compound & symmetry & case & theory & defect formation enthalpy ΔH$_f$ [eV] \\
\hline
Sc$_3$Ag$_4$Ge$_2$ (scandium silver germanide) & P31m, #157 & neutral native Ag interstitial, 27-atom cell, from the pure elements & PBEsol & 2.61 \\
intermetallic Ti$_5$Ru$_4$Ga & P4/mmm, #123 & neutral antisite Ru on the Ga sublattice, 40-atom cell, from the pure elements & r2SCAN & -0.92 \\
Al2 Cu2 Ir1 Pt1 Ti2 & P$\bar{4}$m2, #115 & neutral Pt monovacancy, 32-atom cell, from the pure elements & PBEsol & 3.33 \\
intermetallic HfZrAg & P4/nmm, #129 & neutral Zr monovacancy, 24-atom cell, from the pure elements & r2SCAN & 2.59 \\